First-principles data

DFT (r2SCAN) run on Co3Ir5 [C2/c] finished: volume = 13.1 A^3/atom
DFT (r2SCAN) run on ordered Hf0.5Zr0.5O2 [P2_1] finished: static dielectric constant κ = 23.6; vs experimental value: Hf0.5Zr0.5O2 (alloy, mixed orthorhombic/tetragonal): static permittivity = 61 (298 K, 10 nm ALD film, oxygen-deficient (0.1 s ozone dose), 1 kHz, zero bias, small-signal capacitance)
DFT (r2SCAN) run on Ga5P3Te3 [Cm] finished: volume = 24.9 A^3/atom
DFT (r2SCAN) run on (001) Al3AgP2Te2 surface [P-4m2] (remark: may be polar) finished: surface energy σ = 0.85 J/m2